Computed values

the gas-phase reaction In(triaz) → In + triaz, triaz: 1,3-diisopropyltriazenido
functional: a collision-limit estimate on PBE0-D3(BJ)
remark: not checked against measurements; spin-orbit coupling is treated only roughly
log10 of the upper-bound first-order rate constant (s⁻¹) in the high-pressure limit at 200 °C: -14.9
log10 of the upper-bound first-order rate constant (s⁻¹) in the high-pressure limit at 300 °C: -9.3
log10 of the upper-bound first-order rate constant (s⁻¹) in the high-pressure limit at 400 °C: -5.5

dissociation of adsorbed CH₃NH into adsorbed CH₂NH and H on Ni(111)
functional: rev-vdW-DF2
TS C···H distance (bond cleavage): 1.55 Å
imaginary frequency of the transition state (magnitude, rigid slab): 966 cm⁻¹
net atomic Bader charges summed over the adsorbate in the transition state: -0.40 e
E_ZPE(TS) − E_ZPE(IS): -0.18 eV

near-interface N dangling bond with mixed back bonds (two Si, one Al) for Si₃N₄ on polar-oriented Al₀.₂₅Ga₀.₇₅N, 1.2 Å into the amorphous Si3N4 from interface 1, the metal face, (0001), of Al0.25Ga0.75N against Si3N4, total charge 0, reaction: N-H + H′2 → N-H′ + HH′
functional: r²SCAN
remark: one path at one site in one model; an end point may not be fully relaxed; the path dips below its end; not checked against measurements
final-state energy EFS measured from the neutral passivated site and gas-phase H₂ at infinite separation: 1.23 eV

amorphous InGaZnO4, O atom (of a hydroxyl; neighbours Zn at 1.96 Å (which has 4 O), Ga at 2.01 Å (4 O); H at 0.980 Å; 0.98 Å from the defect) at interstitial H (charge -1; as a hydroxyl; nearest metals Ga at 2.6 Å, Zn at 2.6 Å, Zn at 2.7 Å, In at 3.0 Å and Ga at 3.2 Å)
functional: HSE06 ΔSCF on r²SCAN geometries
remark: a learned potential made the glass; it may ionize in a larger cell; metals trap two of the electrons, and in HSE06 such forms are almost never as stable as charge +1; includes a lasting rearrangement of the glass; without the cell's charged background, about 0.2 eV higher per unit of positive charge
O 1s XPS binding energy shift vs. the mean over O atoms in the defect-free film: 0.36 eV

gaseous GaH(OtBu), name: (tert-butoxo)hydridogallium
functional: ωB97M-V//ωB97X-D3(BJ)
remark: not checked against measurements
vertical ionization energy: 7.79 eV
adiabatic ionisation energy: 6.68 eV
vertical EA: 1.02 eV
adiabatic EA: 1.56 eV
anion vertical electron detachment energy (VEDE): 2.03 eV

MnP-type NiSi (110) twin boundary with Sn in place of Si, solute coverage of 1.47 nm⁻²
functional: r²SCAN
min. Sn-Ni interatomic distance, d_min: 2.45 Å
min. Sn-Si interatomic distance, d_min: 2.76 Å
q_Bader(Sn solute): 0.56 e
expansion normal to the boundary relative to the clean boundary: 0.10 Å

aqueous [Ag(C2H3N3)(H2O)2]⁺, distorted T-shaped, singlet, ligand bound by 1 ring N, protonated at ring N; ligand, in any protonation state: 1,2,4-triazole
functional: B3LYP-D4/C-PCM with no outer waters
maximum harmonic vibrational wavenumber: 3842 cm⁻¹

hydroxylated monoclinic HfO2(-111), with 2.3 terminal OH and 2.3 bridging OH per nm², C atom (in C9H21O3Ti; bonded to H, O and 2 C; one of 3 alike) of the adsorbed product of the step O-H* + Ti(OiPr)4 → O-Ti(OiPr)3* + iPrOH, coverage 0.76 per nm²
functional: HSE06 ΔSCF on r²SCAN+rVV10 geometries
remark: not checked against measurements; the product may have lower forms
core-level C 1s binding-energy shift (relative to C bonded to H, O and 2 C in gaseous Ti(OiPr)4): -0.42 eV

gas-phase reaction SiH2(NEt2)2 + NH3 → SiH(NH2)(NEt2)2 + H2
functional: ωB97M-V//PBE0-D3(BJ)
remark: not checked against measurements; the barrier from the reactants' complex may be much higher
enthalpy of activation at 298 K (one step, relative to separated reactants): 137.8 kJ mol⁻¹
single-step activation free energy from separated reactants at 298 K and 1 bar: 190 kJ mol⁻¹
single-step activation free energy from separated reactants at 500 K and 1 bar: 226 kJ mol⁻¹
single-step activation free energy from separated reactants at 700 K and 1 bar: 260 kJ mol⁻¹

GaP, Ga self-interstitial, charge 0, spin 1/2, about Cs symmetry, nucleus: Ga with 4 P at 2.33 to 2.38 Å, 2.93 Å from the atom with the most spin
functional: r²SCAN on HSE06 geometries
remark: this charge is never the stable one; the state is in doubt; the isotropic part lacks core polarization; in a test radical the isotropic part was over 25% off the all-electron value
⁶⁹Ga isotropic hyperfine coupling: 77.3 MHz
b(⁶⁹Ga) (axial hf term, A∥ = a + 2b): 0.46 MHz

wurtzite ZnO (P63mc), interstitial F, charge -1, no free-carrier scattering, 1e20 defects/cm³, averaged over directions
functional: r²SCAN + T-matrix and Boltzmann transport
remark: this method missed its lab check on dopants that give free carriers; the defect's scattering is probably a little low
suppression of the phonon thermal conductivity at 300 K: 24 %
increase in inverse thermal conductivity at 300 K: 6.4 m K/kW

a-SiO₂ on a-InGaZnO₄, Zn atom (bonded to 4 O at 1.93 to 2.13 Å; 4.1 Å from the defect's centre; 3.2 Å into the amorphous InGaZnO4 from the interface) at a Ga vacancy with added H (charge 0; 2.8 Å into the amorphous InGaZnO4 from the interface) in a stack
functional: HSE
remark: one small model of the interface; includes a wider rearrangement of the stack
zinc partial atomic charge (IAO scheme, ground state): 1.53 e

neutral Li atom interacting with a neutral Bi atom in vacuum, lowest-lying state found, central collision (b = 0), energy in the centre-of-mass frame
functional: scalar-relativistic PBE0
remark: not checked against measurements; lacks spin-orbit coupling, which matters here
r_min at 1 eV: 1.894 Å
r_min at 3 eV: 1.708 Å
r_min at 10 eV: 1.386 Å
r_min at 30 eV: 1.090 Å
r_min at 100 eV: 0.806 Å

scandium-doped wurtzite GaN (41.7% of cation sites), (0001) film, biaxial strain ε = 0%, one quasi-random cation arrangement in a Ga₂₈Sc₂₀N₄₈ cell
functional: GGA-PBEsol
remark: not checked against measurements
thickness-mode electromechanical coupling coefficient kt²: 13.5 %

the reaction cyclo[CH2CH2CH2CH2CH2CH2]* → cyclo[CH2CH2CH2CH2CH2CH]* + H* on Si-terminated TiSi(210) (axes b < c < a)
functional: RPBE//rev-vdW-DF2
remark: the reactant is unbound in this method, so this means little
forward barrier Ea,fwd, referenced to the adsorbed reactant: 1.47 eV

H2 adsorbed on bare Cu(111), coverage 1.14 per nm², intact
functional: r²SCAN+rVV10
remark: at best metastable, as a reacted form is lower in r2SCAN+rVV10
surface preparation energy (distortion to the adsorption geometry): 0.00 eV
E_def(adsorbate): 0.00 eV
interaction energy of the deformed adsorbate and surface: -0.04 eV
nonlocal vdW term of the adsorption energy: -0.04 eV
zero-point vibrational energy difference upon adsorption: 0.02 eV
maximum harmonic frequency of the adsorbate: 4345 cm⁻¹

the aqueous cleavage of the Si-N bond of SiCl(OH)2-NHSiH3 (a cluster model of nitride with leftover Cl) by H3PO4, 3 further explicit waters, etchant at 1 mol/L, associative path
functional: r²SCAN-D4/SMD//B3LYP-D4
remark: this method missed its lab check
ΔG of the product complex vs. separated reactants (25 °C): -38.4 kJ mol⁻¹

a-In–Ga–Zn–O with cation ratio In:Ga:Zn = 1:1:4, Zn atom (bonded to 4 O; to 5 O without the defect; 2.30 Å from the defect) at interstitial H (charge +1; as a hydroxyl; nearest metals Zn at 2.3 Å, Ga at 2.5 Å, Zn at 2.5 Å, In at 2.6 Å and Zn at 2.9 Å)
functional: HSE06 on r²SCAN geometries
remark: such values missed their lab check; a learned potential made the glass; includes a lasting rearrangement of the glass
electric quadrupole interaction constant C_Q(⁶⁷Zn): 19.5 MHz

TiAl₃ (I4/mmm, tetragonal), C in an interstitial position, in equilibrium with CH₄ and H₂ at 1 bar each, compound phases excluded
functional: r²SCAN+rVV10 on rescaled r²SCAN geometries
remark: not checked against measurements; beyond the dilute limit, so only a formal value
log10 of the carbon solubility (atoms per host atom) at 800 °C: -0.5

bare Au(111), ordered monolayer of the phosphonic acid C18H39O3P (R-PO(OH)2 → RPO3H* + ½ H2, R = octadecyl), 4.58 molecules per nm², 1 per cell
functional: rev-vdW-DF2
remark: this kind of calculation missed its lab check; such tilts were far too large; without the herringbone reconstruction
tail-group tilt (from surface normal): 38 °

BaPb₃ (R-3m, rhombohedral), cell and coordinates from the r²SCAN meta-GGA
functional: r²SCAN + SOC + Boltzmann transport with a constant relaxation time
remark: the same calculation in r2SCAN missed its lab check on Hall coefficients for a constant mean free path; so anisotropic that a polycrystal's value can lie far from the mean
ordinary RH (B ∥ a, B → 0, 295 K): 0.238 ×10⁻¹⁰ m³/C
RH (ordinary, B → 0, B ∥ c, T = 295 K, negative if electron-like): -1.28 ×10⁻¹⁰ m³/C
orientation-averaged normal Hall coefficient at 295 K (low field, negative for n-type conduction): -0.268 ×10⁻¹⁰ m³/C

rutile SnO₂, Ga incorporated on the Sn sublattice, charge +1, spin 1, about C2v symmetry, nucleus: Sn with 6 O at 2.05 to 2.09 Å, 3.57 Å from the atom with the most spin, mean of 4 alike
functional: HSE
spin-up minus spin-down electron count in the atom's Voronoi cell: -0.001 electrons

Ni₃P (I-4, tetragonal), cell and coordinates from the r²SCAN meta-GGA
functional: PBEsol + Boltzmann transport with a constant mean free path
remark: not checked against measurements
transverse ordinary magnetoresistance Δρ/ρ0 (three-axis mean, B × mean free path = 100 T·nm): 2.2 %
transverse ordinary magnetoresistance Δρ/ρ0 (three-axis mean, B × mean free path = 1000 T·nm): 58 %
orbital Δρ/ρ (B ∥ I, three-axis average, Bℓ = 100 T nm): 0.94 %
orbital Δρ/ρ (B ∥ I, three-axis average, Bℓ = 1000 T nm): 23 %

dissociation of adsorbed WHCl₅ into adsorbed WCl₅ and H on W(110)
functional: harmonic transition-state theory on r²SCAN+rVV10//rev-vdW-DF2
remark: the same calculation in rev-vdW-DF2 missed its lab check on barriers; the saddle is mainly another motion than the bond's breaking
log10(k_rev/s⁻¹) at 300 °C, per site at unit coverages: 0.1